Calculated properties

Q: What does rev-vdW-DF2 give for the reaction CuI* + H* → Cu* + HI* on Cu(111) (remark: this method missed its lab check; probably too high; no saddle, and the path may rise further; the top lies below the separated reactants or products)?
A: The E$_{a}$ along the proposed path (from separately adsorbed reactants) is 1.61 eV.

Q: What does r2SCAN+rVV10 give for a slab model of the orthorhombic Pca21 HfO$_{2}$ (101) surface (free-standing, 8 cation layers) (slab at +3% equibiaxial strain, polar axis along [001], coverage of 1 OH⁻ (positive face) and 1 H⁺ (negative face) per 39 Å²) (remark: not checked against measurements)?
A: The interlayer separation Δz between cation planes 7 and 8 (plane 1 at the positive polar surface) is 1.538 Å.